Task: estimate the harmonic transition-state theory on optB88-vdW//rev-vdW-DF2 result for the reaction TiCl4* → TiCl3* + Cl* on Al-terminated γ-TiAl(110) precovered with 17.5 Al per nm² (1.37 nm² of surface per periodic cell) (remark: the same calculation in rev-vdW-DF2 missed its lab check on clean surfaces' barriers; DFT didn't follow the whole path; may be too fast, as any rise to the separated fragments isn't counted).
Answer: base-10 logarithm of the forward reaction rate constant in s⁻¹ at 200 °C 10.2, base-10 logarithm of the forward reaction rate constant in s⁻¹ at 300 °C 10.6, base-10 logarithm of the forward reaction rate constant in s⁻¹ at 400 °C 10.9 and base-10 logarithm of the reactive sticking coefficient at 300 °C 0.0

Q: What does harmonic transition-state theory on rev-vdW-DF2 give for the reaction Rh(cod)(Cp)* → Rh(cyclo[CH2CH2CHCHCH2CHCHCH])(Cp)* + H* on Rh(211) precovered with 1.1 (Cp) per nm² (1.78 nm² cell, cod: 1,5-cyclooctadiene) (remark: this method missed its lab check on clean surfaces' barriers; an adsorbate's ring lies on the surface, and has nearly left its metal; may be too fast, as any rise to the separated fragments isn't counted)?
A: The base-10 logarithm of the forward reaction rate constant in s⁻¹ at 200 °C is 7.3, the base-10 logarithm of the forward reaction rate constant in s⁻¹ at 300 °C is 8.4 and the base-10 logarithm of the forward reaction rate constant in s⁻¹ at 400 °C is 9.1.